DFT results

Task: estimate the r2SCAN+U result for Lu4CuFe3O12 (P-1).
Answer: ρ 8.61 g/cc and ΔE vs. competing phases 7 meV per atom